When ScAl5N6 [P31m, no. 157] is calculated with DFT (LDA) (remark: doubtful), the directionally averaged hole effective mass (harmonic mean) is 1.212 m₀.
When Rb3SeO4F [P-43m, no. 215] is calculated with TASK (remark: doubtful), the directionally averaged hole effective mass (harmonic mean) is 4.631 m₀.
When Li4Ba2Ca2SbAs3 [Cm, no. 8] is calculated with SCAN+rVV10, the directionally averaged hole effective mass (harmonic mean) is 0.218 m₀.
We ran DFT-PBEsol on Sc4GaAlN6 [Amm2, no. 38] and found that its directionally averaged hole effective mass (harmonic mean) is 0.343 m₀, its shear modulus (VRH average) is 154.0 GPa, its VRH-averaged elastic modulus E is 371.8 GPa, its ν_H is 0.207 and its aggregate compressional wave velocity V_P is 9.373 km/s.
We ran DFT-r2SCAN on RbMg4As3 [P4/mmm] and found that its directionally averaged hole effective mass (harmonic mean) is 0.748 m₀.
We ran r²SCAN+SOC on Na4Ba3SrAs4 [P-43m, no. 215] and found that its directionally averaged hole effective mass (harmonic mean) is 1.217 m₀ and its enthalpy of mixing ΔH_mix from the F-43m end members NaSrAs and NaBaAs is 4.320 meV per atom.
We ran DFT-PBEsol on TiGeN2O [Cc] and found that its directionally averaged hole effective mass (harmonic mean) is 1.826 m₀, its shear modulus (VRH average) is 38.05 GPa, its VRH-averaged elastic modulus E is 98.94 GPa, its max. Γ phonon freq. (computed cell) is 874.6 cm^-1, its enthalpy of mixing ΔH_mix from the Cmc21 end members Ge2N2O and Ti2N2O is 33.12 meV per atom and its ν_H is 0.300.
We ran MVS on CsAcO2 [P6_3/mmc, no. 194] (remark: doubtful) and found that its directionally averaged hole effective mass (harmonic mean) is 2.236 m₀.
We ran SCAN+rVV10 on Ba2PdO4 [Cmmm] and found that its directionally averaged hole effective mass (harmonic mean) is 1.153 m₀.
When CsLiAgCl2I [P2_1, no. 4] is calculated with DFT-r2SCAN (remark: doubtful), the directionally averaged hole effective mass (harmonic mean) is 1.927 m₀.
We ran mBJ on LuScTa2O8 [I-4m2, no. 119] and found that its directionally averaged hole effective mass (harmonic mean) is 2.012 m₀.
When RbKAgSb [Ama2, no. 40] is calculated with HLE17, the directionally averaged hole effective mass (harmonic mean) is 2.244 m₀.
When MgAl2Se3S [Cm, no. 8] is calculated with DFT-PBEsol (remark: doubtful), the directionally averaged hole effective mass (harmonic mean) is 0.797 m₀.
We ran DFT-r2SCAN on ScZnPO [R-3m, no. 166] and found that its directionally averaged hole effective mass (harmonic mean) is 0.332 m₀.
We ran revTPSS on CaSrICl3 [R3m, no. 160] (remark: doubtful: it relaxed to a cell whose proportions differ from the given one's by over 8%) and found that its directionally averaged hole effective mass (harmonic mean) is 1.364 m₀.
We ran PBEsol+U on Ba2RuInO6 [Fm-3m, no. 225] (remark: not the ground state; doubtful) and found that its directionally averaged hole effective mass (harmonic mean) is 2.056 m₀.
We ran MS-B86bl on RbKS [P42/mmc] and found that its directionally averaged hole effective mass (harmonic mean) is 3.140 m₀.
When HgScOSe [C2/m] is calculated with DFT (LDA), the directionally averaged hole effective mass (harmonic mean) is 0.569 m₀.
When Cu2ZnI4 [I-42m, no. 121] is calculated with GFN1-xTB (tight binding), the directionally averaged hole effective mass (harmonic mean) is 1.028 m₀, the shear modulus (VRH average) is 11.78 GPa, the VRH-averaged elastic modulus E is 29.48 GPa, the C11 is 28.62 GPa and the C12 is 14.83 GPa.
We ran DFT-PBEsol on Na2LaBiS4 [P2/m] (remark: doubtful: two programs disagree under PBEsol) and found that its directionally averaged hole effective mass (harmonic mean) is 0.545 m₀.
When K2PdF3Cl [Amm2, no. 38] is calculated with DFT-PBEsol (remark: doubtful), the directionally averaged hole effective mass (harmonic mean) is 1.705 m₀.
When Sr2TlTaO6 [C2/m, no. 12] is calculated with DFT-PBEsol (remark: doubtful), the directionally averaged hole effective mass (harmonic mean) is 0.633 m₀.
We ran DFT (LDA) on SrPbHf2O6 [Imm2] and found that its directionally averaged hole effective mass (harmonic mean) is 1.661 m₀.
We ran DFT-PBEsol on Mg2GeZn2O5 [R3m] and found that its directionally averaged hole effective mass (harmonic mean) is 2.604 m₀.